DFT results

We ran HSE on ScSbS₂ (P1) and found that its mean atomic volume is 25.3 Å3/atom.
We ran LDA on K₂NaIrH₆ (Fm3̄m) and found that its mean atomic volume is 12.2 Å3/atom.